First-principles data

Task: estimate the binary-encounter-Bethe (BEB) theory on G0W0 levels//ωB97X-D3(BJ) result for gaseous Au(PMe3) (name: (trimethylphosphine)gold) (remark: not checked against measurements).
Answer: σ_ion (total, electron impact, 50 eV) 20.8 Å², σ_ion (total, electron impact, 70 eV) 21.5 Å², σ_ion (total, electron impact, 100 eV) 20.6 Å², σ_ion (total, electron impact, 200 eV) 16.1 Å², σ_ion (total, electron impact, 500 eV) 9.35 Å² and σ_ion (total, electron impact, 1000 eV) 5.65 Å²

Task: estimate the harmonic transition-state theory on optB88-vdW//rev-vdW-DF2 result for the reaction HCOOH* → HCO* + OH* on Ru(10-15) precovered with 8.9 O per nm² (1.35 nm² cell) (remark: the same calculation in rev-vdW-DF2 missed its lab check on clean surfaces' barriers; the barrier may be too high, as the path starts above the reactants' lowest state; the layer rearranges into a higher form than its reference, and a lower one may exist; the search may have missed a lower arrangement of the layer; any barrier to entering the layer is left out).
Answer: log₁₀ of the reaction probability per gas-surface collision at 300 °C, without blocking by the layer -6.3

Q: What does harmonic transition-state theory on r²SCAN+rVV10//rev-vdW-DF2 give for the reaction RhCp(CO)* → Rh(Cp)* + CO* on Rh(100) (remark: the same calculation in rev-vdW-DF2 missed its lab check on barriers; a ligand is bound by another atom than usual; an adsorbate's ring lies on the surface, and has nearly left its metal)?
A: The log10(kf/s⁻¹) at 200 °C is 11.4, the log10(kf/s⁻¹) at 300 °C is 11.7 and the log10(kf/s⁻¹) at 400 °C is 11.9.

Q: What does RPBE//r²SCAN+rVV10 give for the reaction OH(surface) + 1/2 Br2(g) → Br(surface) + 1/2 O2(g) + 1/2 H2(g) on AlN(10-10) with OH singly capping each uppermost Al and H singly capping each uppermost N, 1.1 OH per nm² of which are substituted by Br (0.93 nm² supercell) (remark: not checked against measurements; the starting surface has a lower form)?
A: The mean energy of reaction for building up this coverage from zero is 1.83 eV.

Task: estimate the DD-r²SCAN + one-dimensional multiphonon theory with HSE06 coupling result for H in an interstitial position complexed with an Al substitutional on Si (H_i–Al_Si) in β-trisilicon tetranitride (P6_3/m) (net spin moment: 1 μB for charge -1, 0 μB for charge -2) (remark: one charge is never the lowest (negative U); it has rearranged away from the named sites; the pair isn't bound at some charges; one vibration describes it poorly; from an extrapolated curve; other routes probably dominate; depends on where the coupling is taken; such values missed their lab check badly, and real capture can be far faster).
Answer: σp (direct multiphonon, 300 K, q = -2) 1.3e-17 cm²

Task: estimate the DD-PBE0 on HSE06 geometries result for an O interstitial complexed with a Sn substitutional on In (O_i–Sn_In) in bixbyite diindium trioxide (Ia-3) (charge state 0, total spin 1/2, In site with CN = 6 (avg. In–O 2.19 Å), point group ≈ C1) (remark: this charge is never the stable one).
Answer: total net spin on indium atoms -0.01 electrons, total net spin on oxygen atoms 1.01 electrons and total net spin on tin atoms -0.01 electrons

Task: estimate the DD-PBE0 on HSE06 geometries result for a vanadium substitutional on Si complexed with a Cl substitutional on C in 4H-carborundum (4H polytype, charge +3, spin 1/2, on the quasi-cubic site of C and the quasi-cubic site of Si, about Cs symmetry, nucleus: C with 3 Si at 1.86 to 1.87 Å and 1 V at 1.95 Å, 1.95 Å from the atom with the most spin, mean of 2 alike).
Answer: ¹³C isotropic hyperfine parameter a_iso -11.7 MHz, ¹³C anisotropic hyperfine parameter b (A∥ = a + 2b) 3.38 MHz and local spin population from Voronoi analysis 0.015 electrons

Task: estimate the rev-vdW-DF2 result for an adlayer of atomic O on Al-terminated Ni2Al3(10-11) (1.21 nm² cell) (remark: the surface itself rearranges).
Answer: work function Φ at 6.6 nm⁻² 4.90 eV, mean Bader charge per adsorbate at 6.6 per nm² -1.73 e, work function Φ at 12.4 nm⁻² 4.79 eV and mean Bader charge per adsorbate at 12.4 per nm² -1.71 e

Task: estimate the HSE06-D3(BJ)//r²SCAN+rVV10 result for the reaction O-H* + Zr(MeCp)2Me(OMe) → O-Zr(MeCp)2(OMe)* + CH4 (first ligand exchange) on hydroxylated monoclinic ZrO2(-111), with 4.5 bridging OH per nm² (1.33 nm² cell).
Answer: energy of the slab's lowest unoccupied state relative to the vacuum level after reaction and removal of any gas-phase product -1.28 eV

Q: What does B3LYP-D4/C-PCM give for the second transition state in the aqueous cleavage of the Si-H bond of Si(SiH3)3-H (a cluster model of silicon) by OH⁻ (2 further explicit waters, etchant at 1 mol/L, associative path; at this point: Si-H breaks)?
A: The interatomic distance r(Si-H) for the bond to the departing group is 2.299 angstrom and the imag. freq. (abs. value) is 80 cm^-1.

Task: estimate the PBEsol on rescaled r²SCAN geometries result for S migration by the interstitial mechanism in TiSi2 (Cmcm) (on the way S takes a site of Si and pushes that atom out) (remark: not checked against measurements; an unconverged hop may be higher).
Answer: diffusion barrier in the (010) plane without zero-point correction 0.96 eV and activation energy for migration in the (010) plane including r2SCAN zero-point energy 0.93 eV

Task: estimate the r²SCAN on r²SCAN+rVV10 geometries result for an S atom (bonded to 4 Mo of the surface) of reacted SO2 (split into 2 × O (on Mo) and S (on Mo)) on clean Mo(110) surface (coverage 0.89 × 10¹⁴ cm⁻²) (remark: other products may be lower).
Answer: net Bader charge of the sulfur atom in the ground state -0.85 e, final-state Bader charge of S, including the core-hole charge -0.64 e and core-hole-induced increase in the adsorbate's Bader electron count (overestimates CT) 0.82

Task: estimate the r²SCAN ΔSCF on r²SCAN+rVV10 geometries result for an N atom (in a molecule with no bond to the surface; bonded to 2 C and Si; one of 2 alike) of intact adsorbed SiH(NMe2)3 on α-cristobalite SiO2(101) surface with 4.9 single silanol groups per nm² (coverage 0.61 × 10¹⁴ cm⁻²) (remark: not checked against measurements).
Answer: N 1s XPS chemical shift vs. gas-phase SiH[N(CH3)2]3 (N bonded to 2 C and Si) 0.01 eV

Task: estimate the PW6B95-D3(BJ)//ωB97X-D3(BJ) result for the product adduct in the gas-phase ligand-exchange reaction of PtF6 with TiCl4 to give PtClF5 and TiCl3F (in the S = 1 spin state) (remark: not checked against measurements; strong spin-orbit coupling is left out).
Answer: relative enthalpy ΔH at 298 K (isolated reactants taken as zero) -233.1 kJ mol⁻¹

Task: estimate the r²SCAN result for an O atom (bonded to 2 Ga and 1 Zn; 3.42 Å from the defect) at an O vacancy with one H 3.7 Å away (charge -1; as H on metal; the missing O was bonded to 1 Ga and 3 Zn; the metals nearest to the vacant site are Ga at 1.3 Å, Ga at 1.7 Å, Zn at 2.3 Å, Zn at 3.3 Å and Zn at 3.4 Å) in In-Ga-Zn oxide (amorphous, 1:3:6 metal atomic ratio) (remark: such values missed their lab check; a learned potential made the glass; metals trap two of the electrons, and in HSE06 such forms are almost never as stable as charge +1).
Answer: C_Q (e²qQ/h) of ¹⁷O 5.78 MHz and asymmetry parameter η of the electric field gradient tensor 0.62

Q: What does optB88-vdW//rev-vdW-DF2 give for HI/TaSi2(10-12) (Si-terminated, Si precoverage 7.9 nm⁻²) (supercell area of 1.53 nm²) (remark: the same calculation in rev-vdW-DF2 missed its lab check on clean surfaces)?
A: The E_ads (negative if bound) is -0.42 eV and the E_ads − E_ads(clean surface), positive if weaker is -0.05 eV.